Computed values

With r²SCAN+rVV10, we obtain for monoclinic Ir3La6Sn (space group P2_1/m, monoclinic) a K_0 of 61 GPa.

Calculations on ZrCl3 (space group C2/m) with r²SCAN+rVV10 yield a K_0 of 21 GPa.

Calculations on triclinic Gd8Lu7O24Rh (space group P-1, triclinic) with r2SCAN meta-GGA yield a K_0 of 164 GPa.

With r2SCAN meta-GGA, we obtain for monoclinic K2O3Zn2 (space group P2_1/c, monoclinic) a K_0 of 82 GPa.

Calculations on orthorhombic AuInSr (space group Pnma, orthorhombic) with r²SCAN+rVV10 yield a K_0 of 59 GPa.

With r²SCAN+rVV10, we obtain for orthorhombic I4Na2Pb (space group Cmmm, orthorhombic) a K_0 of 15 GPa.

Calculations on cubic scandium aluminate (space group Pm-3m, cubic) with r2SCAN meta-GGA yield a K_0 of 224 GPa. In experiments on ScAlO3 (GdFeO3-type perovskite, Pnma), the bulk modulus is 218 GPa (isothermal, from high-pressure compression).

Calculations on ferrobustamite (Ca5FeO18Si6) with r2SCAN meta-GGA yield a K_0 of 106 GPa.

With r2SCAN meta-GGA, we obtain for orthorhombic germanium difluoride (space group P2_12_12_1, orthorhombic) a K_0 of 13 GPa.

Calculations on monoclinic CoGeSc2Si (space group C2/m, monoclinic) with r2SCAN meta-GGA yield a K_0 of 116 GPa.

Calculations on Cs2MgBr4 (space group Pnma) with r2SCAN meta-GGA yield a K_0 of 10 GPa.

Calculations on monoclinic Cu2HgSSnTe3 (space group Cm, monoclinic) with r²SCAN+rVV10 yield a K_0 of 56 GPa.